First-principles data

Q: What does optPBE-vdW give for TaPd2 (Immm) (+3.6% biaxial strain in the (001) plane) (remark: doubtful: the average over energy may be far from the value at the Fermi level itself, and can even change the other way)?
A: The electronic DOS in a window of about ±0.2 eV centered on the Fermi energy is 0.656 states/eV per atom.

Task: estimate the DFT-PBEsol result for ZrNi2P2 (I4/mmm, #139).
Answer: electronic DOS in a window of about ±0.2 eV centered on the Fermi energy 0.378 states/eV per atom